Simulation summary

Within DFT (r2SCAN), Ti3W2MoB4 [Amm2] is found to have a crystallographic density D_x of 9.56 g/cm³, an energy above the lowest-energy combination of other phases of 41 meV per atom, an E_coh of 6.72 eV per atom and a total density of states (TDOS) at E_F of 0.32 per eV per atom.

CsCl-type SmRh was studied in DFT (r2SCAN), where its crystallographic density D_x equals 9.98 g/cm³, its energy above the lowest-energy combination of other phases equals 11 meV per atom and its total density of states (TDOS) at E_F equals 0.58 per eV per atom.

Ti2P [P-62m] was studied in DFT (r2SCAN), where its crystallographic density D_x equals 4.77 g/cm³, its energy above the lowest-energy combination of other phases equals 13 meV per atom, its E_coh equals 5.40 eV per atom and its total density of states (TDOS) at E_F equals 0.90 per eV per atom. When Ti2P (phase not stated) is measured, the density is 4.67 g/cm³ (X-ray).

Within r²SCAN+rVV10, CdBiP [C2] is found to have a crystallographic density D_x of 7.16 g/cm³, an energy above the lowest-energy combination of other phases of 117 meV per atom, an E_coh of 2.45 eV per atom and a total density of states (TDOS) at E_F of 0.01 per eV per atom.

Ba3TaAs3O [Pnma] was studied in r²SCAN+rVV10, where its crystallographic density D_x equals 5.47 g/cm³, its energy above the lowest-energy combination of other phases equals -65 meV per atom and its E_coh equals 5.08 eV per atom.

C14 HfAl2 was studied in r²SCAN+rVV10, where its crystallographic density D_x equals 7.58 g/cm³, its energy above the lowest-energy combination of other phases equals -52 meV per atom, its E_coh equals 5.24 eV per atom and its total density of states (TDOS) at E_F equals 0.28 per eV per atom. Measurements on it find a density of 7.532 g/cm³ (X-ray).

Sb4TeSe2 [R-3m] was studied in r²SCAN+D4, where its crystallographic density D_x equals 6.16 g/cm³, its energy above the lowest-energy combination of other phases equals 38 meV per atom and its total density of states (TDOS) at E_F equals 0.02 per eV per atom.

Within r²SCAN+rVV10, L12 NbAl3 is found to have a crystallographic density D_x of 4.62 g/cm³, an energy above the lowest-energy combination of other phases of 166 meV per atom, an E_coh of 4.81 eV per atom and a total density of states (TDOS) at E_F of 0.49 per eV per atom. When NbAl3 (I4/mmm) is measured, the density is 4.57 g/cm³ (X-ray density).

Within DFT (r2SCAN), Pd5AuSn3 [P63/mcm] is found to have a crystallographic density D_x of 11.67 g/cm³, an energy above the lowest-energy combination of other phases of 22 meV per atom, an E_coh of 4.19 eV per atom and a total density of states (TDOS) at E_F of 0.28 per eV per atom.

Within DFT (r2SCAN), Hg12Sb [Im-3] is found to have a crystallographic density D_x of 12.39 g/cm³, an E_coh of 0.54 eV per atom and a total density of states (TDOS) at E_F of 0.48 per eV per atom.

CrCoB3 [Cmcm] was studied in DFT (r2SCAN), where its crystallographic density D_x equals 6.21 g/cm³, its energy above the lowest-energy combination of other phases equals 6 meV per atom, its E_coh equals 5.68 eV per atom and its total density of states (TDOS) at E_F equals 0.36 per eV per atom.

Within r²SCAN+rVV10, KDyCdTe3 [Cmcm] is found to have a crystallographic density D_x of 5.74 g/cm³ and an energy above the lowest-energy combination of other phases of 23 meV per atom.

Within DFT (r2SCAN), Zr2TaC2 [C2/c] is found to have a crystallographic density D_x of 8.70 g/cm³, an energy above the lowest-energy combination of other phases of 48 meV per atom, an E_coh of 7.71 eV per atom and a total density of states (TDOS) at E_F of 0.32 per eV per atom.

Within DFT (r2SCAN), BiInTa2O8 [P-1] is found to have a crystallographic density D_x of 8.83 g/cm³, an energy above the lowest-energy combination of other phases of 29 meV per atom and an E_coh of 6.11 eV per atom.

Within DFT (r2SCAN), PrRuSi [Pnma] is found to have a crystallographic density D_x of 7.82 g/cm³, an energy above the lowest-energy combination of other phases of 106 meV per atom and a total density of states (TDOS) at E_F of 0.66 per eV per atom.

Ti3MnCo4 [Im-3m] was studied in DFT (r2SCAN), where its crystallographic density D_x equals 7.02 g/cm³, its energy above the lowest-energy combination of other phases equals 24 meV per atom, its E_coh equals 4.91 eV per atom and its total density of states (TDOS) at E_F equals 0.61 per eV per atom.

CdAs2O6 [P-31m] was studied in DFT (r2SCAN), where its crystallographic density D_x equals 5.95 g/cm³, its energy above the lowest-energy combination of other phases equals -77 meV per atom and its E_coh equals 4.02 eV per atom.

Within DFT (r2SCAN), ScAu [Pm-3m] is found to have a crystallographic density D_x of 10.37 g/cm³, an energy above the lowest-energy combination of other phases of -51 meV per atom, an E_coh of 4.58 eV per atom and a total density of states (TDOS) at E_F of 0.59 per eV per atom.

ScZr3 [Pm-3m] was studied in DFT (PBEsol), where its crystallographic density D_x equals 5.94 g/cm³, its energy above the lowest-energy combination of other phases equals 50 meV per atom and its total density of states (TDOS) at E_F equals 1.42 per eV per atom.

Y2Fe2Ni15 [R-3m] was studied in DFT (r2SCAN), where its crystallographic density D_x equals 8.25 g/cm³, its energy above the lowest-energy combination of other phases equals 40 meV per atom, its E_coh equals 4.79 eV per atom and its total density of states (TDOS) at E_F equals 0.91 per eV per atom.

Within DFT (r2SCAN), Ba2SrSeO6 [Fm-3m] is found to have a crystallographic density D_x of 6.07 g/cm³, an energy above the lowest-energy combination of other phases of -46 meV per atom and an E_coh of 4.86 eV per atom.

Within r²SCAN+U, sillenite Bi25FeO40 [P23] is found to have a crystallographic density D_x of 9.12 g/cm³ and an energy above the lowest-energy combination of other phases of 12 meV per atom.

CuSn4S8 [F-43m] was studied in DFT (r2SCAN), where its crystallographic density D_x equals 4.56 g/cm³, its energy above the lowest-energy combination of other phases equals 22 meV per atom, its E_coh equals 3.58 eV per atom and its total density of states (TDOS) at E_F equals 0.23 per eV per atom.

Within DFT (r2SCAN), Mn3B [Cmcm] is found to have a crystallographic density D_x of 6.77 g/cm³, an energy above the lowest-energy combination of other phases of 18 meV per atom, an E_coh of 4.19 eV per atom and a total density of states (TDOS) at E_F of 0.23 per eV per atom.

CdGa4As4S [R3m] was studied in DFT (r2SCAN), where its crystallographic density D_x equals 5.16 g/cm³, its energy above the lowest-energy combination of other phases equals 7 meV per atom and its E_coh equals 3.19 eV per atom.

TiVO4 [C2221] was studied in r²SCAN+U, where its crystallographic density D_x equals 4.01 g/cm³ and its energy above the lowest-energy combination of other phases equals 30 meV per atom.

Within r²SCAN+rVV10, BaMgGe [P4/nmm] is found to have a crystallographic density D_x of 4.58 g/cm³, an energy above the lowest-energy combination of other phases of -103 meV per atom, an E_coh of 3.36 eV per atom and a total density of states (TDOS) at E_F of 0.08 per eV per atom. Measurements on BaMgGe (P4/nmm) find a density of 4.56 g/cm³ (anti-PbFCl type, from cell volume, X-ray).

Within DFT (r2SCAN), InSb4Te7 [P-3m1] is found to have a crystallographic density D_x of 6.20 g/cm³, an energy above the lowest-energy combination of other phases of 30 meV per atom, an E_coh of 2.53 eV per atom and a total density of states (TDOS) at E_F of 0.26 per eV per atom.

chalcopyrite-type CuPN2 was studied in DFT (r2SCAN), where its crystallographic density D_x equals 5.32 g/cm³, its energy above the lowest-energy combination of other phases equals 16 meV per atom and its E_coh equals 4.48 eV per atom.

Zr2GaN [P63/mmc] was studied in DFT (r2SCAN), where its crystallographic density D_x equals 6.86 g/cm³, its energy above the lowest-energy combination of other phases equals 69 meV per atom, its E_coh equals 6.02 eV per atom and its total density of states (TDOS) at E_F equals 0.31 per eV per atom.

Within r²SCAN+U, MgPt3O6 [Cmmm] is found to have a crystallographic density D_x of 10.46 g/cm³ and an energy above the lowest-energy combination of other phases of -42 meV per atom.

Within DFT (r2SCAN), Ca3N2 [P-3m1] is found to have a crystallographic density D_x of 2.88 g/cm³, an energy above the lowest-energy combination of other phases of 87 meV per atom and an E_coh of 4.04 eV per atom. Experiment gives Ca3N2 (β, pseudohexagonal) a density of 2.67 g/cm³ (theoretical (X-ray) density).